DFT results

Mg3ICl5 in P31m was studied in rev-vdW-DF2, where its Hill shear modulus equals 10.52 GPa, its VRH-averaged elastic modulus E equals 26.66 GPa, its largest normal-mode wavenumber at the simulation cell's Brillouin-zone center equals 330.1 cm^-1, its mixing enthalpy with respect to P-3m1 MgI2 and P-3m1 MgCl2 equals 22.16 meV/atom and its ν (Hill average) equals 0.267.
In4Sc4Cd4O15N in R3m was studied in PBEsol, where its maximum site-projected spin moment equals 0.543 Bohr magnetons.
The (100) surface plane of Li2Mg in Cmcm (7.3 Å film) was studied in PBE+D3(BJ), where its electronic density of states near the Fermi level (within about 0.2 eV) equals 0.579 states/eV per atom.
Within PBE, Si substituting for Ge in BaHgGeSe4 in Ama2 (1 in 4) is found to have a substitution energy E_sub of -0.56 eV.
Within WC, the (11-20) surface of GaAlP2 in R3m (5.8 Å film) is found to have an E_vac − E_CBM of 4.97 eV.
Within optB88-vdW, a sheet of PdTiMoS6 in Cm (1 layer) (remark: doubtful) is found to have a vacuum work function of 5.70 eV.
The (11-20) surface of NiPt in R-3m (8.0 Å film) was studied in LDA, where its calculated band gap equals 0.00 eV. As measured, bulk Pt0.5Ni0.5 (alloy, disordered fcc, Fm-3m) has a band gap of 0 eV (a metal, no gap).
Within SevenNet-0 (machine-learned potential), FeB-type ZrGe is found to have a volume of 19.2 Å³ per atom.
Cs4Pb4Br11Cl in Pm was studied in PET-OMAD-S+D3(BJ) (machine-learned potential), where its volume equals 34.0 Å³ per atom.
The (010) surface plane of SnGe2N4 in P21/m (4.8 Å film) was studied in PBE0@PBE, where its ionization potential (IP) equals 7.06 eV.
The (11-20) surface plane of rhombohedral Al4C3 in R-3m (5.0 Å film) was studied in BLYP, where its E_vac − E_CBM equals 3.87 eV.
Within PET-OMat-S (machine-learned potential), TaNbW2Si8 in Cmm2 (remark: without LO-TO splitting) is found to have a highest-frequency Γ mode without LO–TO splitting of 393 cm^-1.
Within HSE06@PBE, Ga8Te3Se4S in P3m1 is found to have a calculated widest band gap in the vicinity of the Fermi level of 0.804 eV and a calculated E_gap (HOMO-LUMO) of 0.804 eV.
The (110) surface plane of WMo2 in I4/mmm (8.9 Å film) was studied in PBEsol, where its vacuum work function equals 4.79 eV.
The (110) surface of zinc-blende InAs in F-43m (10.9 Å film) was studied in LDA (remark: doubtful: it includes the strain energy of another functional's geometry), where its surface energy σ equals 0.63 J m-2. Experiment gives it a surface energy of 0.43 J/m² (single crystal, (110) face, indentation).
TaNbRu2 in P4/mmm was studied in PBEsol, where its lowest optical-branch frequency at the BZ center (negative for an imaginary mode) equals 113.7 cm^-1.